DFT results

Formula & Space group & Functional & n(Ga 4p) per atom summed over filled states & Barycentre of the filled part of the Ga 4p band referenced to the Fermi energy [eV] & n(Sn 5s) per atom summed over filled states & Barycentre of the filled part of the Sn 5s band referenced to the Fermi energy [eV] & n(Sn 5p) per atom summed over filled states & Barycentre of the filled part of the Sn 5p band referenced to the Fermi energy [eV] \\
\hline
InGa$_5$Sn$_4$ & P4/mmm, no. 123 & r2SCAN meta-GGA & 1.7 & -4.05 & 1.5 & -6.48 & 2.2 & -3.54 \\